Calculated properties

ordered Na0.5Li0.5CrF4 (space group Immm), under biaxial strain of +1.6% in the (100) plane
functional: PBEsol
magnetic moment: 0.50 μB/atom

C40 TaGe2
functional: optB88-vdW
density of states within about 0.2 eV of the Fermi level: 0.373 states/eV per atom

Pd4PbSi (space group Pmmn)
functional: PBE
volume: 16.8 Å³/atom

TaPtAl2 (space group I4/mmm)
functional: r2SCAN
remark: doubtful: it includes the strain energy of another functional's geometry
formation energy: -0.33 eV/atom